- F-43m CuBr(110) grown on P6_3/mmc MoSe2(0001): r²SCAN+rVV10 with HSE06 band edges valence-band offset (CuBr minus MoSe2) 0.07 eV, conduction-band offset (CuBr minus MoSe2) 0.86 eV
- Pnma NaMgF3(001) grown on P-4m2 CdZnTe2(100) [zincblende (110)]: r²SCAN+rVV10 with HSE06 band edges valence-band offset (NaMgF3 minus CdZnTe2) -5.19 eV, conduction-band offset (NaMgF3 minus CdZnTe2) 2.89 eV
- P-3m1 Ba5Nb4O15(0001) on Pnma LaBO3(011): r²SCAN+rVV10 with HSE06 band edges valence-band offset (Ba5Nb4O15 minus LaBO3) -0.46 eV, conduction-band offset (Ba5Nb4O15 minus LaBO3) -3.09 eV
- I-42d ZnSiAs2(110) grown on I-42d MgGeP2(110): r²SCAN+rVV10 (remark: not checked against measurements) valence-band offset (ZnSiAs2 minus MgGeP2) 0.65 eV, conduction-band offset (ZnSiAs2 minus MgGeP2) 0.29 eV
- Pm-3m BaSnO3(110) on Pca21 HfO2(110): r²SCAN+rVV10 with HSE06 band edges valence-band offset (BaSnO3 minus HfO2) 0.49 eV, conduction-band offset (BaSnO3 minus HfO2) -2.96 eV
- F-43m BP(100) grown on I4/mcm SrS2(001): r²SCAN+rVV10 with HSE06 band edges valence-band offset (BP minus SrS2) 0.86 eV, conduction-band offset (BP minus SrS2) 0.43 eV
- P6/mmm Li3N(10-10) grown on F-43m AlSb(110): r²SCAN+rVV10 with HSE06 band edges valence-band offset (Li3N minus AlSb) 0.46 eV, conduction-band offset (Li3N minus AlSb) 0.92 eV
- P21/c As2S3(010) on P42/mnm MnF2(100): r²SCAN+rVV10 with HSE06 band edges valence-band offset (As2S3 minus MnF2) 0.77 eV, conduction-band offset (As2S3 minus MnF2) -1.34 eV